## gallium mononitride (GaN), Sc_Ga-N_i pair, charge +2, spin 1/2, about Cs symmetry, nucleus: Ga with 3 N at 1.87 Å, 2.56 Å from the atom with the most spin
HSE06 results
remark: the isotropic part lacks core polarization
isotropic hf interaction constant a of ⁶⁹Ga: 4.98 MHz
Ga-69 dipolar hyperfine constant A_dip (A∥ = A_iso + 2A_dip): 0.32 MHz

## t-tellurium, Au_i center
DD-RSH-CAM results
nearest-neighbour distance dNN of Au (neighbour: Te), charge +1: 2.60 Å

## ferroelectric orthorhombic hafnium(IV) oxide, F_O-Mg_Hf pair, charge 0, spin 1/2, on the O site with 3 Hf at a mean 2.10 Å, about C1 symmetry, nucleus: Hf with 7 O at 2.02 to 2.24 Å, 2.24 Å from the atom with the most spin
HSE06 results
remark: this charge is never the stable one; the electron may be partly the host's own; the isotropic part lacks core polarization
principal component of A(¹⁷⁷Hf) with the smallest absolute value: -15.3 MHz
¹⁷⁷Hf A-tensor eigenvalue of intermediate magnitude: -16.1 MHz
¹⁷⁷Hf principal hyperfine coupling constant (largest in magnitude): -16.5 MHz

## the reaction CH3OH* → CH3O* + H* on Mo(321) precovered with 7.2 Cl per nm², 1.11 nm² cell
harmonic transition-state theory on optB88-vdW//rev-vdW-DF2 results
remark: the same calculation in rev-vdW-DF2 missed its lab check on clean surfaces' barriers
log10 of the forward rate constant in s⁻¹ at 200 °C: 11.3
log10 of the forward rate constant in s⁻¹ at 300 °C: 11.6
log10 of the forward rate constant in s⁻¹ at 400 °C: 11.9
common logarithm of the rate constant of the back reaction in s⁻¹ per site, at 300 °C and unit coverages: 0.9